Calculated properties

| crystal | symmetry | functional | remark | formation energy [eV per atom] |
|---|---|---|---|---|
| O3-sodium cobalt oxide | - | r2SCAN | - | -1.63 |
| CdPb3S4 | I4/mmm, tetragonal | vdW-DF-C09 | doubtful: it includes the strain energy of another functional's geometry | -0.77 |
| PtZnO3 | Cmmm, orthorhombic | WC | doubtful: it includes the strain energy of another functional's geometry | -0.94 |
| CoIrZrMg | P-43m, cubic | LDA | doubtful: it includes the strain energy of another functional's geometry | -0.42 |
| MgGe3S2Se2 | R-3m, rhombohedral | PBEsol | - | -0.53 |
| PtV | P4/nmm, tetragonal | r²SCAN-L | - | -0.40 |
| NiCo6Ge4 | P3m1, trigonal | optB86b-vdW | - | -0.14 |
| MnIn3Co2S8 | R-3m, rhombohedral | PBEsol | - | -0.43 |